According to DD-PBE0 on HSE06 geometries, the point defect Co(i) in monoclinic HfO2 (charge 0, spin 1/2, about C1 symmetry, nucleus: Hf with 7 O at 2.04 to 2.25 Å, 4.88 Å from the atom with the most spin) (remark: hardly checked against measurements for such a metal; the orbital term is left out, and may be large; the isotropic part lacks core polarization) has an isotropic hyperfine coupling constant of ¹⁷⁷Hf of -15.2 MHz and a ¹⁷⁷Hf anisotropic hyperfine parameter b (A∥ = a + 2b) of -0.52 MHz.

At the HSE06 level, the point defect P(Si) in HfSiO4 (I41/amd, No. 141) (charge 0, spin 1/2, about C2 symmetry, nucleus: Hf with 8 O at 2.11 to 2.30 Å, 3.01 Å from the atom with the most spin, mean of 2 alike) (remark: this charge is never the stable one; the isotropic part lacks core polarization) shows an isotropic hyperfine coupling constant of ¹⁷⁷Hf of -3.48 MHz and a ¹⁷⁷Hf anisotropic hyperfine parameter b (A∥ = a + 2b) of 0.45 MHz.

According to HSE06, the point defect Ti(Hf) in ordered Hf0.5Zr0.5O2 (Pc, No. 7) (polar orthorhombic phase, Hf and Zr in alternate (001) planes, charge -1, spin 1/2, about C1 symmetry, nucleus: Hf with 7 O at 2.04 to 2.30 Å, 3.75 Å from the atom with the most spin) (remark: hardly checked against measurements for such a metal; the isotropic part lacks core polarization) has an isotropic hyperfine coupling constant of ¹⁷⁷Hf of 1.20 MHz and a ¹⁷⁷Hf anisotropic hyperfine parameter b (A∥ = a + 2b) of 0.15 MHz.